formula	system	method	remark	lowest single-hop barrier (charge +1, from H on metal to a hydroxyl) [eV]	lowest single-hop barrier (charge +1, H moves among the metals) [eV]
V_O + 1H defect complex in low-density a-InGaZnO₄, ρ = 5.24 g cm⁻³	mean over sites	HSE06	a learned potential made the glass; not checked against measurements	1.36	1.31